Simulation summary

* Zn2Pd9Ta (#123): r2SCAN shortest Pd–Zn bond length 2.69 angstrom, NN Pd–Pd separation 2.74 angstrom, shortest Ta–Pd bond length 2.74 angstrom
* Y2Ge3 (#127): r2SCAN NN Ge–Ge separation 2.51 angstrom, shortest Y–Ge bond length 2.91 angstrom
* InRh2Si (#63): r2SCAN shortest Rh–Si bond length 2.40 angstrom, shortest Rh–In bond length 2.83 angstrom
* ZrAgCl6 (#12): r²SCAN+rVV10 shortest Zr–Cl bond length 2.41 angstrom, shortest Ag–Cl bond length 2.48 angstrom